Simulation summary

Within HSE06, the (11-20) surface of Mo3MnGa2C2 [P3m1] (6.0 Å film) is found to have an electron work function of 4.0 eV.
La incorporated on the Ba sublattice in rhombohedral double perovskite Ba2BiTaO6 (1-in-8 replacement) was studied in HSE06 (remark: doubtful: it includes the strain energy of another functional's geometry), where its ΔE_sub equals 0.0 eV.
Within AM05, As incorporated on the C sublattice (next to 4 Nb) in ZrNb2Si2C5 [P3m1, #156] (1-in-20 replacement) is found to have a density of states within about 0.4 eV of the Fermi energy of 0.257 states/eV per atom.
Within rev-vdW-DF2, ordered Sn1.5Ge2.5C [Imm2, #44] is found to have an average volume per atom of 22 A^3/atom.
A neutral Mo antisite on the Ta site (next to 4 Mo and 4 Nb) in Ta4NbMo3 [Pmmm, #47] (32 atoms per supercell, pure elements as reference) was studied in r2SCAN+SOC (remark: doubtful: it includes the strain energy of another functional's geometry), where its formation enthalpy equals -0.2 eV.
Pt incorporated on the Mn sublattice in Ca2MnSbO6 [P2_1/m, #11] (1-in-4 replacement) was studied in r2SCAN (remark: not the ground state), where its lattice constant a equals 5.464 Å, its unit-cell parameter b equals 7.700 Å, its unit cell dimension c equals 5.628 Å, its average distance from the impurity site to the 4 nearest atoms equals 2.054 Å and its relative change in volume per atom equals 0.818 %.
Fe2MnSnN [P4/mmm, #123] was studied in PBEsol (remark: doubtful), where its density of states within about 0.4 eV of the Fermi energy equals 0.930 states/eV per atom, its DOS spin polarization near EF equals -29.85 % and its maximum local spin moment equals 1.601 μB.
Within LDA, a Zn substitutional (site 2 of 2) in 4H-Ge [P6_3/mmc, #194] (1-in-32 replacement) is found to have a theoretical energy gap between occupied and unoccupied states of 0.000 eV.